Computed values

## Hg2Ni3O8 (C2/m), temperature: 300
r²SCAN+U+rVV10 results
lattice thermal conductivity along the most conductive direction at 300 K (BTE, r2SCAN+U): 9.28 W/m-K
orientation-averaged κph at 300 K with all elements monoisotopic (Boltzmann transport, r2SCAN with a Hubbard U correction): 7.05 W/m-K
four-phonon scattering fraction for heat-carrying modes at 300 K from the Boltzmann transport equation with r2SCAN+U: 4.7 %
r2SCAN+U BTE phonon MFP at 50% thermal conductivity accumulation at 300 K: 31.7 nm
lattice thermal conductivity along the a axis at 300 K from the Boltzmann transport equation with r2SCAN+U: 6.28 W/m-K
b-axis lattice thermal conductivity κl at T = 300 K from Boltzmann transport theory at the r²SCAN+U level: 6.02 W/m-K

## delafossite CuInO2 (R-3m), temperature: 300
r²SCAN+U results
lattice thermal conductivity along the most conductive direction at 300 K (BTE, r2SCAN+U): 38.16 W/m-K
orientation-averaged κph at 300 K with all elements monoisotopic (Boltzmann transport, r2SCAN with a Hubbard U correction): 31.08 W/m-K
four-phonon scattering fraction for heat-carrying modes at 300 K from the Boltzmann transport equation with r2SCAN+U: 12.0 %
r2SCAN+U BTE phonon MFP at 50% thermal conductivity accumulation at 300 K: 173.8 nm
lattice thermal conductivity along the a axis at 300 K from the Boltzmann transport equation with r2SCAN+U: 26.44 W/m-K
b-axis lattice thermal conductivity κl at T = 300 K from Boltzmann transport theory at the r²SCAN+U level: 26.44 W/m-K